DFT results

crystal; case; theory; remark; result
bare bixbyite Y2O3(111); "surface O atom (bonded to H and 3 Y; 0.2 Å above the adsorbate-free surface's top heavy atom) beside reacted acetylacetone (enol) (split into C5H7O2 (on Y) and H (on O)), coverage 0.52 per nm²"; r²SCAN+rVV10; other products may be lower; "bond length O-H 0.96 Å; shortest bond length O-Y 2.39 Å; longest bond length O-Y 2.41 Å"
bare wurtzite ZnO(10-10); "surface O atom (bonded to H and 3 Zn; level with the adsorbate-free surface's top heavy atom) beside reacted H2S (split into SH (on Zn) and H (on O)), coverage 0.75 per nm²"; r²SCAN+rVV10; other products may be lower; "bond length O-H 0.96 Å; shortest bond length O-Zn 2.02 Å; longest bond length O-Zn 2.09 Å"
hydroxylated α-Al₂O₃(0001) surface with 15.3 bridging OH groups per nm²; "surface O atom (bonded to H and 2 Al, and to Ta of the adsorbate; donating 2 H bonds to O; 0.1 Å above the adsorbate-free surface's top heavy atom; one of 2 alike) beside the adsorbed product of the step O-H* + Ta(NtBu)(NEt2)3 → O-Ta(NtBu)(NEt2)2* + HNEt2, 0.73 nm⁻² coverage"; r²SCAN+rVV10; the product may have lower forms; "bond length O-H 0.98 Å; shortest bond length O-Al 1.85 Å; longest bond length O-Al 2.01 Å; bond length O-Ta (to the adsorbate) 2.40 Å; shortest hydrogen-bond length from H to its acceptor (donated to O) 2.04 Å"
bare (111) face of Cu₂O; "surface O atom (bonded to H and 3 Cu; 0.1 Å below the adsorbate-free surface's top heavy atom) beside reacted HF (split into F (on Cu) and H (on O)), 0.81 nm⁻² coverage"; r²SCAN+rVV10; "another termination may be more stable; the surface is metastable, as it has a lower form; includes a rearrangement of the slab; other products may be lower"; "bond length O-H 0.97 Å; shortest bond length O-Cu 1.85 Å; longest bond length O-Cu 1.93 Å"
(100) surface of Si₀.₅Ge₀.₅ with each dimer capped by OH at silicon and H at germanium, the groups alternating sides along the row; "surface O atom (bonded to H and Si, and to B of the adsorbate; level with the adsorbate-free surface's top heavy atom) beside intact adsorbed BCl3, 0.82 nm⁻² coverage"; r²SCAN+rVV10; one random arrangement of the alloy; "bond length O-H 0.97 Å; bond length O-Si 1.79 Å; bond length O-B (to the adsorbate) 1.54 Å"
(1̄11)-oriented monoclinic ZrO₂ after surface hydroxylation (4.5 × 10¹⁴ OH/cm² in bridging sites); "surface O atom (bonded to H and Zr, and to Al of the adsorbate; 0.4 Å above the adsorbate-free surface's top heavy atom) beside intact adsorbed AlMe2(OiPr), 0.75 nm⁻² coverage"; r²SCAN+rVV10; a bond of the surface opens; "bond length O-H 0.96 Å; bond length O-Zr 2.19 Å; bond length O-Al (to the adsorbate) 1.84 Å"
hydroxylated monoclinic HfO₂(1̄11) surface (2.3 terminal OH/nm², 2.3 bridging OH/nm²); "O atom (in C3H8AlO2; bonded to H and Al) of the adsorbed product of the step O-AlMe(OiPr)* + H2O → O-Al(OH)(OiPr)* + CH4 (earlier: AlMe2(OiPr) monomer binds at O-H and loses Me as CH4), 0.76 nm⁻² coverage"; r²SCAN+rVV10; the product may have lower forms; "bond length O-H 0.95 Å; bond length O-Al 1.70 Å; height above the adsorbate-free surface's top heavy atom 2.2 Å"
hydroxyl-terminated hexagonal La₂O₃(0001) with a surface OH density of 10.0 nm⁻²; "surface O atom (bonded to H and 2 La, and to Al of the adsorbate; 0.2 Å above the adsorbate-free surface's top heavy atom) beside the adsorbed product of the step O-AlCl2* + H2O → O-AlCl(OH)* + HCl (earlier: AlCl3 monomer binds at O-H and loses Cl as HCl), 0.83 nm⁻² coverage"; r²SCAN+rVV10; "one of several forms of this termination; the surface is metastable, as it has a lower form; the product may have lower forms"; "bond length O-H 0.96 Å; shortest bond length O-La 2.61 Å; longest bond length O-La 2.75 Å; bond length O-Al (to the adsorbate) 1.80 Å"